Computed values

Crystal, Case, Functional, Remark, Result
gas-phase CH3CH2I activation by Rh(CH2CHCH2)(CO)2 through oxidative addition to yield Rh(CH2CHCH2)(C2H5)I(CO)2, -, ωB97X-D3(BJ), -, "C-I distance (broken bond, in the product) 3.29 Å; C-I Mayer bond order (broken bond, in the product) 0.02; Rh-C distance (new bond in the product) 2.12 Å; Rh-C Mayer bond order (new bond in the product) 0.85; Rh-I distance (new bond in the product) 2.66 Å; Rh-I Mayer bond order (new bond in the product) 0.87"
Pb_In point defect in suspended monolayer InSe, -, HSE06, such values missed their lab check, transition level above valence band (+1/0) 1.25 eV; transition level below conduction band (+1/0) 1.01 eV; transition level relative to the vacuum level (+1/0) -5.18 eV; transition level above valence band (0/-1) 1.79 eV; transition level below conduction band (0/-1) 0.48 eV; transition level relative to the vacuum level (0/-1) -4.64 eV
La-doped zinc-blende GaN (25% of cations replaced), "fully relaxed Ga36La12N48 supercell, one special quasi-random structure", HSE06 on r2SCAN+rVV10 geometries, not checked against measurements, highest filled level relative to the wurtzite phase's (aligned at the anions) 0.01 eV; lowest empty level relative to the wurtzite phase's (aligned at the anions) -0.08 eV
tetragonal (P42/nmc) HfO2 doped with V on 12.5% of the cation sites and charge-compensating vacancies on 3.12% of the cation sites, "fully relaxed Hf27V4O64 supercell, one special quasi-random structure", r2SCAN+rVV10, "the tetragonal cell is distorted, and is tetragonal only on average", density 9.482 g/cm³; effective polar phonon frequency 269 cm-1
gaseous SbEtCl2⁻, "doublet, anion of: dichloro(ethyl)antimony", ωB97X-D3(BJ), -, zero-point energy 1.826 eV
an isolated pair of neutral Xe and La atoms, "lowest electronic state found, relative to the separate atoms", scalar-relativistic r2SCAN, not checked against measurements; r2SCAN's free La atom has a configuration that isn't the lowest in CCSD(T), interaction energy (2 Å apart) 12.72 eV; interaction energy (2.2 Å apart) 6.631 eV; interaction energy (2.4 Å apart) 3.344 eV; interaction energy (2.6 Å apart) 1.615 eV; interaction energy (2.8 Å apart) 0.744 eV; interaction energy (3 Å apart) 0.321 eV
the gas-phase reaction WOF4(PH3) → WOF4 + PH3, -, PBE0-D3(BJ), this method missed its lab check, bond dissociation enthalpy at 298 K 44.3 kJ/mol; reaction entropy at 298 K and 1 bar 119 J/(mol K)
"Pca2₁ Hf0.5Zr0.5O2 with 18.8% Cr on cation sites, compensated by vacancies on 4.69% of O sites", "fully relaxed Hf13Zr13Cr6O61 supercell, one special quasi-random structure", HSE06, not checked against measurements, mean optical permittivity 4.54